Calculated properties

crystal; symmetry; system; theory; remark; isotropic ¹⁷O hyperfine coupling a [MHz]; axial ¹⁷O hyperfine coupling b (A∥ = a + 2b) [MHz]; quadrupole coupling eQVzz/h of ¹⁷O [MHz]; field-gradient asymmetry η; net spin on the atom (in its Voronoi cell) [electrons]; net s spin on the atom (in its PAW sphere) [electrons]
alpha-quartz SiO2; P3221; C on O's site next to interstitial Cu, charge +2, spin 1/2, about C1 symmetry, nucleus: O with 2 Si at 1.69 to 1.70 Å and 1 Cu at 1.89 Å, 3.24 Å from the atom with the most spin; HSE06; may be spin-contaminated; 17.5; 4.96; 5.66; 0.31; -0.023; -0.002